Simulation summary

optB88-vdW predicts that Ga3Al2N3P2 in Cm (remark: doubtful: it includes the strain energy of another functional's geometry) has a ΔHf of -0.70 eV atom⁻¹.